* (V_O + H) complex near the interface of a Hf0.5Zr0.5O2/SiO2 stack on a Si(001) substrate, 0.1 Å into the amorphous SiO2 from interface 2, the first interface of SiO2 with Hf0.5Zr0.5O2: HSE06 (remark: one site in one model; the passivant doesn't stay bonded at the defect; its depth differs with its charge; this method missed its lab check) isotropic Zr-91 hyperfine coupling of the atom with the most spin (charge state +2) -317.9 MHz
* F-decorated O vacancy near the interface of amorphous ZrO2 on amorphous Al2O3, 0.1 Å into the amorphous Al2O3 from interface 1: HSE06 (remark: one site in one model; this method missed its lab check) isotropic Zr-91 hyperfine coupling of the atom with the most spin (charge state 0) 62.5 MHz